| Compound | Symmetry | Case | Functional | Remark | Result |
|---|---|---|---|---|---|
| c-boron nitride | - | pair made of a S-for-N substitution and a C-for-N substitution (S_N–C_N) | HSE | - | transition level ε(0/+1) measured from the VBM 0.57 eV; transition level ε(0/+1) measured down from the CBM 5.22 eV |
| quartz (silica) | P3221, #154 | pair made of a N-for-O substitution and an Al-for-Si substitution (N_O–Al_Si) | r²SCAN | - | transition level ε(0/+1) measured from the VBM 0.45 eV; transition level ε(-1/0) measured from the VBM 2.24 eV; transition level ε(-2/-1) measured from the VBM 4.72 eV |
| Sr3Te2S | I4/mmm, #139 | La-for-Sr substitution (La_Sr), Wyckoff 4e, x = 0, y = 0, z = 0.34 | HSE | further charges may be stable | transition level ε(0/+1) measured from the VBM 2.48 eV; transition level ε(0/+1) measured down from the CBM 0.03 eV |
| Al2Cu2SeS3 | C2, #5 | Se monovacancy (V_Se) | r2SCAN with HSE06 band edges | - | transition level ε(0/+2) measured from the VBM 0.70 eV; transition level ε(0/+2) measured down from the CBM 2.15 eV; transition level ε(-1/0) measured from the VBM 1.99 eV; transition level ε(-1/0) measured down from the CBM 0.86 eV; transition level ε(-2/-1) measured from the VBM 2.66 eV; transition level ε(-2/-1) measured down from the CBM 0.19 eV |